r2SCAN+D4 predicts that In3SbP2As2 in No. 38 (on the lattice of In3GaP2As2) has an average DOS within approximately ±0.2 eV of the Fermi level of 0.234 states/eV per atom. r2SCAN+SOC gives Nb8Ag in No. 139 (+0.5% biaxial strain in the (001) plane) an average DOS within approximately ±0.2 eV of the Fermi level of 0.940 states/eV per atom. optB88-vdW predicts that LaRu2Ge2 in No. 139 has an average DOS within approximately ±0.2 eV of the Fermi level of 0.461 states/eV per atom. WC gives SnZn3Te4 in No. 215 an average DOS within approximately ±0.2 eV of the Fermi level of 0.194 states/eV per atom. revTPSS gives LaRu2RhB2 in No. 65 an average DOS within approximately ±0.2 eV of the Fermi level of 0.494 states/eV per atom. HSE06 hybrid DFT predicts that PdNi2Tl in No. 123 has an average DOS within approximately ±0.2 eV of the Fermi level of 0.334 states/eV per atom, a near-E_F spin polarization of -18.17 % and a max. atomic spin moment m_s of 0.926 Bohr magnetons. mBEEF gives NbPt in P4/mmm an average DOS within approximately ±0.2 eV of the Fermi level of 0.519 states/eV per atom and a mean Fermi velocity ⟨v_F⟩ of 6.675 10⁵ m/s. HSE06+D3(BJ) predicts that ReMoSSe3 in No. 156 has an average DOS within approximately ±0.2 eV of the Fermi level of 0.347 states/eV per atom, a Hill shear modulus of 50.88 GPa, a polycrystalline Young's modulus (Hill) of 121.3 GPa, a C11 of 179.9 GPa, a C12 of 13.12 GPa and a C13 of 33.75 GPa.